Simulation summary

With PBEsol+D3(BJ), we obtain for CaPS₃ in R3̄ (remark: doubtful: it includes the strain energy of another functional's geometry) a ΔEf of -1.14 eV atom⁻¹. Calculations on Ti₆MoCu in Pmmm with HSE06 yield a ΔEf of 0.02 eV atom⁻¹. With HSE06, we obtain for Mg₂HfZrN₄ in P2/m a ΔEf of -1.50 eV atom⁻¹. Calculations on Zr₄CoPt₃Ge₄ in Pm with LDA (remark: doubtful: it includes the strain energy of another functional's geometry) yield a ΔEf of -0.99 eV atom⁻¹.